Computed values

formula	space group	system	theory	long-wave refractive index by independent particles	long-wave birefringence by independent particles
HfTiMoO$_7$	Cmcm	gap: HSE06, wavelength: 589, thickness: 500	r2SCAN with independent particles and HSE06's gap, at long wavelengths	2.33	0.286